First-principles data

The (10-11) surface of Mg2LaAs2 [P-3m1] (10.0 Å film) was studied in GGA-PBEsol, where its surface energy equals 1.09 J/m².
The (100) face of KPbF2Br [Cmcm] (thickness t = 8.9 Å) was studied in GGA-PBEsol, where its surface energy equals 0.31 J/m².
Within rMS-RPBEl, the (100) face of Ga2SbS4 [I4/m] (thickness t = 14.4 Å) (remark: doubtful: it includes the strain energy of another functional's geometry) is found to have a surface energy of 0.04 J/m².
Within vdW-DF3-opt2, the (001) surface of YAu2 [I4/mmm] (8.9 Å film) is found to have a surface energy of 1.45 J/m².